First-principles data

Compound; System; Theory; Remark; Average net cation charge from Bader analysis in cation layer 1 from the surface, mean of both surfaces [e]; Average net cation charge from Bader analysis in cation layer 2 from the surface, mean of both surfaces [e]; Average net cation charge from Bader analysis in cation layer 3 from the surface, mean of both surfaces [e]
a free-standing (100) film of 6 cation layers cut from monoclinic (P21/c) HfO2; in-plane lattice relaxed, with areas as cut, bare; r²SCAN+rVV10; not checked against measurements; 2.57; 2.64; 2.65
free-standing (001) slab of monoclinic (P21/c) ZrO₂ with 6 cation layers; in-plane lattice constants optimized, areas taken before relaxation, unpassivated; r²SCAN+rVV10; "not checked against measurements; the film left that phase as it relaxed, and what it became depends on the search"; 2.62; 2.65; 2.66